TiSnSe4 in P-3m1, #164, Hf_{Sn} center, substituted fraction x = 1/8
functional: rVV10
density of states within about 0.4 eV of the Fermi level: 0.366 states/eV per atom

MnFe5Ni6 in C2/m
functional: PET-OMat-S (machine-learned potential)
shear modulus (Hill average): 78.93 GPa
Young's modulus (Hill average): 201.9 GPa
Poisson's ratio (Hill average): 0.279
longitudinal speed of sound in a polycrystal: 5.530 km/s
transverse speed of sound in a polycrystal: 3.062 km/s
elastic Debye temperature: 452.8 K

HfTiNi2GaBi in Fdd2
functional: DFT (PBEsol)
hole mass (harmonic mean over directions): 0.769 m_e
energy of mixing from Hf2Ni2GaBi and Ti2Ni2GaBi in the I-42d structure: 8.505 meV/atom

Pd6CuGa in P4/mmm, neutral Ga-on-Cu antisite, 32-atom cell, from the pure elements
functional: hybrid DFT (HSE06)
remark: doubtful: it includes the strain energy of another functional's geometry
formation energy: -1.81 eV

InAl3PSb3 in Pmm2, #25, neutral V_{Sb} center (site 2 of 3), 32 atoms per supercell, pure elements as reference
functional: PET-OMat-S+D3(BJ) (machine-learned potential)
remark: doubtful: the cell, or its vacuum, may be too small for this result
formation energy: 1.99 eV

WPt5Cu4 in P4/mmm, (101) surface, 10.9 Å film
functional: r²SCAN+SOC
work function: 5.00 eV

VW8(100) surface in I4/mmm, #139, thickness t = 4.7 Å
functional: HISS
work function: 3.88 eV

KMgAuSe2 in P2/c, #13, neutral Mg_{Au} center, periodic cell with 30 atoms
functional: DFT (PBEsol)
theoretical widest gap near the Fermi level: 1.305 eV
theoretical gap between filled and empty levels: 0.000 eV